Within DFT-PBE, hexagonal Tb3Ni13B2 [P6/mmm] (remark: 4f moments left out) is found to have a total magnetic moment per atom of 0.08 Bohr magnetons per atom.
Nb2MoRh [P42/mmc] was studied in DFT-r2SCAN, where its total magnetic moment per atom equals 0.00 Bohr magnetons per atom.
Within DFT-PBE, Rb2LuCl5 [C2/m] is found to have a total magnetic moment per atom of 0.00 Bohr magnetons per atom.
Within r2SCAN+rVV10, rhombohedral LiCa3Mg [R3m] is found to have a total magnetic moment per atom of 0.00 Bohr magnetons per atom.
tetragonal Bi7O6S2F5 [I4mm] was studied in r2SCAN+rVV10, where its total magnetic moment per atom equals 0.00 Bohr magnetons per atom.
Within DFT-r2SCAN, CsAgF5 [P21] is found to have a total magnetic moment per atom of 0.00 Bohr magnetons per atom.
trigonal CaPt6B4 [P-3m1] was studied in DFT-r2SCAN, where its total magnetic moment per atom equals 0.00 Bohr magnetons per atom.
orthorhombic K2CuTaS4 [Fddd] was studied in r2SCAN+rVV10, where its total magnetic moment per atom equals 0.00 Bohr magnetons per atom.